Computed values

* K2PtCl6-type WRb2Cl6: LAK mean density of states in a window of roughly ±0.2 eV centred on EF 1.210 states/eV per atom
* AgCuAl (C2/m), +3% biaxial strain in the (001) plane, other dimensions held: r2SCAN+rVV10 mean density of states in a window of roughly ±0.2 eV centred on EF 0.238 states/eV per atom
* YGa6 (Pm-3m): rSCAN mean density of states in a window of roughly ±0.2 eV centred on EF 0.611 states/eV per atom
* tetragonal RuTi (P4/nmm): PBE+SOC mean density of states in a window of roughly ±0.2 eV centred on EF 0.846 states/eV per atom, average Fermi velocity 3.261 10⁵ m/s